Simulation summary

hexagonal gallium mononitride, Os replacing Ga (Os_Ga), charge +3, spin 1, about C3v symmetry, nucleus: Ga with 4 N at 1.94 to 1.96 Å, 4.55 Å from the atom with the most spin, mean of 3 alike
functional: r2SCAN on HSE06 geometries
remark: the isotropic part lacks core polarization; in a test radical the isotropic part was over 25% off the all-electron value
gallium-69 contact hyperfine constant: -1.44 MHz
dipolar hyperfine coupling T(⁶⁹Ga) (A∥ = A_iso + 2T): -0.16 MHz